Calculated properties

We ran r²SCAN on yttrium germanide (Y4Ge3) [I-43d, No. 220] and found that its bulk modulus is 71 GPa. When Ta17SbN30 [Amm2] is calculated with r²SCAN, the bulk modulus is 254 GPa. When Ni3Pt2In2Ga8 intermetallic [R-3m, No. 166] is calculated with r²SCAN, the bulk modulus is 114 GPa. When strontium palladium arsenide (SrPd2As2) [P4/nmm, No. 129] is calculated with r²SCAN, the bulk modulus is 96 GPa. We ran r²SCAN on lithium cobalt nitride (Li2CoN) [P2_1/c, No. 14] and found that its bulk modulus is 65 GPa. When scandium gallium rhodium oxide (Sc2Ga5RhO12) [P-1, No. 2] is calculated with r²SCAN, the bulk modulus is 170 GPa. We ran r²SCAN on lead platinum iridium oxide (Pb4PtIr3O13) [R3m, No. 160] and found that its bulk modulus is 166 GPa. When thallium cobalt platinum oxide (TlCo2PtO6) [Cmcm, No. 63] is calculated with r²SCAN, the bulk modulus is 69 GPa. We ran r²SCAN on ScZr19Sb12N3Br [P312] and found that its bulk modulus is 108 GPa. We ran r2SCAN+rVV10 on YTeBr [Pnma, No. 62] and found that its bulk modulus is 41 GPa. When ZnSc5GaAl4O16 [C2/m, No. 12] is calculated with r²SCAN, the bulk modulus is 194 GPa. When La2ZnTiO6 [P21/c] is calculated with r²SCAN, the bulk modulus is 165 GPa. When zirconium nickel nitride (Zr2NiN) [Cmcm, No. 63] is calculated with r²SCAN, the bulk modulus is 183 GPa. When lanthanum hafnium nitride (La3HfN4) [R-3m, No. 166] is calculated with r²SCAN, the bulk modulus is 158 GPa. When yttrium aluminum nitride (Y2AlN3) [C2/c, No. 15] is calculated with r²SCAN, the bulk modulus is 151 GPa. We ran r²SCAN on BaLaPd2 intermetallic [P2_1/m, No. 11] and found that its bulk modulus is 45 GPa. We ran r²SCAN on NiHf3S6 [I41/amd] and found that its bulk modulus is 86 GPa. When lutetium titanium silicide (LuTiSi) [P4/nmm, No. 129] is calculated with GGA-PBEsol, the bulk modulus is 103 GPa. When platinum tin telluride (Pt6SnTe) [I4mm, No. 107] is calculated with r²SCAN, the bulk modulus is 175 GPa. When titanium indium gallium boride (Ti3InGaB4) [Pmn2_1, No. 31] is calculated with GGA-PBEsol, the bulk modulus is 163 GPa. When YZrAsS [P4/nmm] is calculated with r²SCAN, the bulk modulus is 103 GPa. When Nb5Ge2P [I4/mcm] is calculated with r²SCAN, the bulk modulus is 195 GPa. We ran r2SCAN+rVV10 on Ca3LaCu3O6Cl2 [I4mm] and found that its bulk modulus is 100 GPa. We ran r2SCAN+rVV10 on CrICl [Pmmn] and found that its bulk modulus is 16 GPa.